First-principles data

PtBe (space group Pm3̄m, no. 221) was studied in DFT (r2SCAN), where its N(EF) with SOC equals 0.37 per eV per atom and its binding energy per atom relative to free atoms (SOC included) equals 5.22 eV atom⁻¹. Within DFT (r2SCAN), YRuGa₂ (space group P2₁/m, no. 11) is found to have a bare conduction-electron plasma energy Ep of 3.51 eV, a minimum unscreened plasma energy over polarizations of 3.04 eV, a lowest-energy plasmon of 16.15 eV, an αs (opaque sample) of 45 %, a T_vis of a 10 nm film of 26 % and a bandwidth of hyperbolic dispersion of 0.00 eV. KAuTe₃ (space group C2/c, no. 15) was studied in r2SCAN+SOC, where its hole-band spin splitting equals 0.00 meV, its spin-splitting parameter α of the valence band equals 0.00 eV Å, its conduction-band spin splitting equals 0.00 meV and its spin-splitting parameter α of the conduction band equals 0.00 eV Å. Within r2SCAN+rVV10, C₂₆H₁₆N₈O₂ (space group P1̄, no. 2) is found to have an electric field gradient (EFG) Vzz at oxygen nuclei of 14.6 ×10²¹ V/m², an asymmetry parameter of the electric field gradient at O of 0.52, a size of the O NMR quadrupolar coupling CQ of 9.02 MHz and a max. NQR freq. (O) of 2.58 MHz. Within DFT (r2SCAN), the 189Os Mössbauer spectrum of Cs2Pa3OsO12 (space group R-3m) is found to have a δ(Os) relative to the ¹⁸⁹Ir source of -1.91 mm/s. Within DFT (r2SCAN), CuMnTeS (space group R3m, no. 160) is found to have a size of the S NMR quadrupolar coupling CQ of 2.08 MHz and a max. NQR freq. (S) of 1.05 MHz. Within r2SCAN+rVV10, Cs₃Ce₃ThSe₈ (space group R3̄m, no. 166) is found to have a me* in the ab plane of 7.7 m₀ and an electron effective mass along [001] of 13 m₀. AuSn₂As (space group R3̄m, no. 166) was studied in DFT (r2SCAN), where its theoretical SOC-corrected band gap equals 0.00 eV.